Calculated properties

- Cd₅HgS₄Se₂ (P3m1), neutral V_Cd center (site 4 of 5), 36-atom cell, from the pure elements: r2SCAN E_f 4.46 eV
- RhPdAs (rhodium palladium arsenide) (P4/nmm), (100)-oriented surface, 3.9 Å film: PBEsol surface energy 1.38 J/m^2
- Ca2PdAu (P4/mmm): PBEsol D(E) averaged from about 0.4 eV below to about 0.4 eV above EF 0.441 states/eV per atom
- intermetallic ZrMoZn₄ (F4̄3m), neutral Zr_Zn center, 24-atom cell: r2SCAN+SOC (remark: doubtful: the average over energy may be far from the value at the Fermi level itself, and can even change the other way) D(E) averaged from about 0.4 eV below to about 0.4 eV above EF 0.532 states/eV per atom
- InGaAs2 (Pmc21), (010) surface, 14.4 Å film: LDA electron affinity 4.57 eV
- trirutile-type NiTa₂O₆, (001)-oriented surface, 4.5 Å film: HSEsol total magnetic moment per atom 0.22 μ_B/atom
- SrBeAsH (P3m1): SevenNet-0 (machine-learned potential) C44 30.99 GPa, ν_VRH 0.301, aggregate compressional wave velocity VP 4.999 km/s, transverse elastic wave velocity in the polycrystal 2.666 km/s, θD^el 347.0 K
- intermetallic La₅Zn₄Al (P4/mmm), (110)-oriented surface, 10.4 Å film: HSE06 calculated bandgap 0.00 eV
- InAl₅As₃Sb₃ (P3m1), S_Sb center (site 3 of 3), 1 in 9: PBEsol calculated highest occupied to lowest unoccupied eigenvalue gap 0.000 eV
- intermetallic Au₂GaSn₂ (Cmc2₁), (010)-oriented surface, 13.0 Å film: LDA vacuum work function 4.28 eV
- LiSrAs (Pnma), (010) surface, 11.2 Å film: BEEF-vdW electron affinity 2.37 eV
- InGa4As4Sb (Cm), (010) surface, 4.1 Å film: LDA electron affinity 3.79 eV